formula; symmetry; system; theory; mean width of the phonons, as a share of their frequency, at 300 K by the Boltzmann equation in r2SCAN [%]; share of the lattice thermal conductivity that is tunnelling between modes at 300 K by the Boltzmann equation in r2SCAN [%]
Pt5Si4; P21/m; temperature: 300; Boltzmann equation in r2SCAN; 2.31; 7.34